DFT results

Mo3P (molybdenum phosphide) (space group Pm-3n, cubic), on the lattice of V3P / DFT-r2SCAN / resistivity ρ at 300 K 10.4 μΩ·cm
SrRu2GeP (space group I4mm, tetragonal) / DFT-PBEsol / resistivity ρ at 300 K 20.0 μΩ·cm